Na2HgO2 (I4/mmm), -1.5% biaxial strain in the (001) plane by DFT-PBEsol (remark: doubtful) -> minimum first-shell coordination distance d_min of Hg 1.974 Å, longest Hg–X distance (X = first-shell neighbor) 1.974 Å